1. 4H-SiC (P6_3mc, no. 186), Cr on the Si site, 4H polytype, charge +1, spin 1/2, on the hexagonal site of Si, about C1 symmetry, nucleus: Si with 4 C at 1.88 to 1.90 Å, 3.1 Å from the atom with the most spin, mean of 2 alike: hybrid DFT (HSE06) (remark: the isotropic part lacks core polarization) eigenvalue of A(²⁹Si) closest to zero -25.6 MHz, middle principal silicon-29 HFC value by magnitude -26.2 MHz, largest-magnitude principal value of the ²⁹Si hyperfine tensor -32.2 MHz